First-principles data

DFT-HSE06 gives Ga interstitial near the amorphous Al2O3/amorphous InGaZn4O7 interface (interface 1, 1.0 Å into a-InGaZn4O7, charge +3: bonded to 5 O, charge +1: bonded to 3 O + 1 Zn) (remark: one site in one model; the defect moves or rebonds away from this site; this method missed its lab check) an isotropic hyperfine coupling constant A_iso of the 69Ga nucleus with the most spin density, charge state +2 of 3583.6 MHz.

DFT-HSE06 predicts that a gallium dangling bond back-bonded to three N atoms with an Br atom added, near the interface of SiO2 on the polar faces of GaN (SiO2/GaN interface 1, gallium-polar (0001) orientation of the GaN, 0.7 Å into the GaN) (remark: one site in one model; the passivant doesn't stay bonded at the defect; the defect moves or rebonds away from this site; this method missed its lab check) has an isotropic hyperfine coupling constant A_iso of the 69Ga nucleus with the most spin density, charge state -1 of 3641.0 MHz.

DFT-HSE06 gives an N vacancy with added H near the interface of Si3N4 on the polar faces of GaN (Si3N4/GaN interface 2, nitrogen-polar (000-1) orientation of the GaN, 6.0 Å into the GaN) (remark: one site in one model; this method missed its lab check) an isotropic hyperfine coupling constant A_iso of the 69Ga nucleus with the most spin density, charge state -1 of 1588.2 MHz.

DFT-HSE06 predicts that a near-interface V_N–O defect in the Al2SiO5/GaN(0001) stack (Al2SiO5/GaN interface 1, gallium-polar (0001) orientation of the GaN, 1.5 Å into the GaN) (remark: one site in one model; this method missed its lab check) has an isotropic hyperfine coupling constant A_iso of the 69Ga nucleus with the most spin density, charge state 0 of 3507.7 MHz.

DFT-HSE06 predicts that an O vacancy near the interface of amorphous SiO2 on β-Ga2O3(-201) (1.7 Å into the β-Ga2O3 from interface 1, at a site bonded to 3 Ga) (remark: one site in one model; this method missed its lab check) has an isotropic hyperfine coupling constant A_iso of the 69Ga nucleus with the most spin density, charge state +1 of 5528.7 MHz.

DFT-HSE06 gives a near-interface V_As in a pseudomorphic In0.5Al0.5As/In0.5Ga0.5As(001) heterostructure (9.5 Å into In0.5Ga0.5As from interface 2, local environment 2 Ga + 2 In) (remark: one site in one model; this method missed its lab check) an isotropic hyperfine coupling constant A_iso of the 69Ga nucleus with the most spin density, charge state 0 of 1970.4 MHz.

DFT-HSE06 predicts that an N vacancy near the interface of SiO2 deposited on the polar faces of Al0.25Ga0.75N (depth 3.2 Å in Al0.25Ga0.75N, interface 2 = N-polar (000-1) Al0.25Ga0.75N meeting SiO2, 2 Al + 2 Ga nearest neighbours) (remark: one site in one model; this method missed its lab check) has an isotropic hyperfine coupling constant A_iso of the 69Ga nucleus with the most spin density, charge state 0 of 1352.3 MHz.